At the finite-field PBEsol level, those unreacted C-H bonds that were held in place (12 per cell) around the step C-H* + SiMe3(NMe2) → C-SiMe3* + HNMe2 on diamond(111) with each topmost C atom bonded to one H atom (A_cell = 0.9 nm²) (remark: not checked against measurements; each bond is taken as a local mode) shows a ΣI_IR of their stretches (before the step, E ∥ surface normal) of 153 km/mol.